Task: estimate the transition-state theory on ωB97M-V//r2SCAN+rVV10 result for the etch step (*Ge)2SiF2 + HF(g) → (*Ge)SiF3 + *GeH (HF breaking the Si-Ge back bond; once the site has reacted with 1 HF) on Si0.5Ge0.5(100)-(2×1) surface, each dimer atom capped by one H (one Si at the site coordinated before the step to F at 1.60 and 1.60 Å and Ge at 2.37 and 2.37 Å, 1.22 nm² simulation cell) (remark: r2SCAN+rVV10 missed its lab check on barriers; a lower path may exist; one random arrangement of the alloy).
Answer: log10 of the rate per empty site in s⁻¹ for gas-phase reactant at 1 Torr crossing the barrier at 25 °C -19.0, log10 of the rate per empty site in s⁻¹ for gas-phase reactant at 1 Torr crossing the barrier at 250 °C -9.6, log10 of the rate per empty site in s⁻¹ for gas-phase reactant at 1 Torr crossing the barrier at 600 °C -4.5, log10 of the first-order rate constant in s⁻¹ for reaction of the adsorbed reactant at 25 °C -13.8 and log10 of the first-order rate constant in s⁻¹ for reaction of the adsorbed reactant at 250 °C -2.7